Simulation summary

| Formula | Case | Functional | Remark | Nearest surface Mo distance from adsorbate O [Å] |
|---|---|---|---|---|
| chemisorbed O atom on acac-modified Mo(110) (ligand density 2.3 nm⁻²) | 1.75 nm² cell, acac: acetylacetonate | rev-vdW-DF2 | the layer has a lower arrangement that the search missed | 2.04 |